Boltzmann equation in r²SCAN+U predicts that VMg3O4 (space group Pm-3m) (temperature: 300, grain: 20) has an average phonon linewidth-to-frequency ratio at 300 K from the Boltzmann transport equation with r2SCAN+U of 0.68 % and a relative contribution of phonon coherences to the lattice thermal conductivity at 300 K (BTE, r2SCAN+U) of 1.32 %. r2SCAN meta-GGA predicts that Ir2NiSr2 (space group Immm) has a total magnetic moment per atom of 0.0 μB per atom. r2SCAN meta-GGA predicts that IrRe2B6 (space group Pmmn) has a volume per atom of 9 Å3/atom. Boltzmann equation in PET-MAD, on a structure that the potential relaxed and DFT didn't gives Pt2GeO6 (space group Pnnm) (temperature: 300) a mean LTC at 300 K (phonon Boltzmann equation, machine-learned force field) of 26.13 W/mK, a κ_L along the highest-κ_L direction (BTE, MLIP, 300 K) of 28.84 W/mK, a lattice thermal conductivity along the least conductive direction at 300 K (BTE, machine-learned potential) of 22.45 W/mK, a κ_L anisotropy (max/min) at 300 K from the phonon BTE with an ML potential of 1.28, an isotropic average of κ_l at 300 K in the absence of isotopic disorder (MLFF-based Boltzmann transport calculation) of 26.60 W/mK and a phonon ⟨Γ/ω⟩ at 300 K (MLIP, BTE) of 0.71 %.